At the LDA level, RhNi2Cu2Al5 (space group P4mm) shows a DOS within ~0.2 eV of E$_F$ of 0.350 states/eV per atom.
According to SG4, CdIr$_4$Mg$_6$Si$_4$Zn (space group Cm) has a DOS within ~0.4 eV of E$_F$ of 0.229 states/eV per atom.
At the PET-OMat-S (machine-learned potential) level, Pb2RuTaO6 (space group P4/mmm) (+2% biaxial strain in the (110) plane) shows an E$_{strained}$ − E$_{unstrained}$ of 7.880 meV atom⁻¹ and a direction-averaged in-plane stress σ$_{ip}$ (positive for tension) of 4.708 GPa.
According to GGA-PBEsol, AgCuIn (space group P-6m2) has a V/N of 16.7 Å^3/atom.
At the rVV10 level, C$_{20}$H$_{28}$F$_2$O$_4$ (space group P2$_1$/c) shows a theoretical minimum vertical band gap of 3.916 eV.
According to PET-OMat-S (machine-learned potential), SrCaAu2Al2 (space group P-3m1) has a bulk modulus B of 42 GPa.
At the r2SCAN+D3(BJ) level, C$_8$H$_7$BrO$_2$ (space group P-1) (remark: doubtful) shows a hole effective mass (harmonic mean over directions) of 3.375 m_e.
According to r²SCAN, Hg$_4$SSe$_2$Te (space group P2/m) has a mean Hg-site bond distance (CN = 6) of 2.892 Å.
At the r²SCAN level, FeInIr$_2$ (space group P4/mmm) (P4/mmm order with 67% unlike pairs) shows a DOS within ~0.4 eV of E$_F$ of 0.454 states/eV per atom, a spin polarization around the Fermi energy of -38.99 % and a largest single-site spin moment (m$_{max}$) of 3.362 μB.
According to r2SCAN+rVV10, CeFeGa2 (space group Cmcm) has a DOS within ~0.2 eV of E$_F$ of 1.013 states/eV per atom.
At the EAM (force field) level, Cu$_2$NiTi (space group F-43m) shows a V/N of 13.4 Å^3/atom.
At the HSE level, LuBi (space group Pm-3m) (remark: doubtful: it includes the strain energy of another functional's geometry) shows a ΔE$_f$ of -0.58 eV/atom.